Computed values

With r2SCAN+rVV10, we obtain for orthorhombic BiFSr$_{2}$ (space group Cmce, #64) a main component V$_{zz}$ of the EFG tensor at Bi of -13.0 ×10²¹ V/m², an asymmetry parameter of the electric field gradient at Bi of 0.09, a Bi quadrupolar coupling magnitude of 132 MHz, a highest Bi NQR frequency of 22.1 MHz, a main component V$_{zz}$ of the EFG tensor at F of -0.77 ×10²¹ V/m² and an asymmetry parameter of the electric field gradient at F of 0.65.
With r2SCAN+U, we obtain for triclinic Ca$_{2}$CuF$_{8}$Pb (space group P$\bar{1}$, #2) a main component V$_{zz}$ of the EFG tensor at Cu of -17.6 ×10²¹ V/m², an asymmetry parameter of the electric field gradient at Cu of 0.17, a Cu quadrupolar coupling magnitude of 93.7 MHz and a highest Cu NQR frequency of 47.0 MHz.
Calculations on rhombohedral Cs$_{2}$F$_{12}$YZn$_{3}$ (space group R$\bar{3}$m, #166) with DFT-r2SCAN yield a main component V$_{zz}$ of the EFG tensor at Zn of -3.91 ×10²¹ V/m², an asymmetry parameter of the electric field gradient at Zn of 0.23, a Zn quadrupolar coupling magnitude of 11.5 MHz and a highest Zn NQR frequency of 3.42 MHz.
With DFT-r2SCAN, we obtain for monoclinic AlAu$_{2}$Ba$_{2}$ (space group C2/m, #12) a main component V$_{zz}$ of the EFG tensor at Al of 1.14 ×10²¹ V/m², an asymmetry parameter of the electric field gradient at Al of 0.21, an Al quadrupolar coupling magnitude of 4.05 MHz and a highest Al NQR frequency of 1.20 MHz.